Computed values

## titanium trialuminide [I4/mmm, tetragonal], manganese impurity atoms dissolved, Δμ_i ≤ 0 and vacancy E_f ≥ 0 as the only bounds on the rich limits, no limits from other compounds
optB86b-vdW on r²SCAN geometries results
remark: the same calculation in r2SCAN missed its lab check; this route is in doubt
activation energy for Al-vacancy-mediated diffusion at equilibrium under Ti-rich conditions, referenced to the most stable site: 2.59 eV
activation energy for Al-vacancy-mediated diffusion at equilibrium under Al-rich conditions, referenced to the most stable site: 4.68 eV